* Cd3 O8 V2(110) slab [Pmc2_1]: DFT (r2SCAN) (remark: perhaps lowered by a distortion) surface energy per unit area 0.79 J/m²
* Ru2 Ta1 Zr1 [P4/mmm]: DFT (r2SCAN) crystallographic density Dx 11.91 g/cm³, signed distance to the hull of all other phases (positive above) 45 meV atom⁻¹, E_coh 7.09 eV atom⁻¹, DOS(EF) 0.64 per eV per atom
* MgV36Rh17C18 [P-6m2]: DFT (r2SCAN) ΔHf -0.53 eV atom⁻¹
* Cd2 Hg1 Mg1 Te4 [I-42m], neutral missing Cd atom (VCd), Cd-rich: r2SCAN+rVV10 E_form 2.79 eV
* Co2 Nb2 O8 Sr1 [I4_1/acd]: r2SCAN+U crystallographic density Dx 4.98 g/cm³, signed distance to the hull of all other phases (positive above) 110 meV atom⁻¹
* TaVO5 [Pnma]: DFT (r2SCAN) net spin moment 0.00 μB/atom
* Br7 Mg2 Rb3 [I4/mmm]: r2SCAN+rVV10 theoretical band-gap energy 4.09 eV
* Se3 Si1 Y1 [P2_1/c]: r2SCAN+rVV10 volume 24.1 Å³ per atom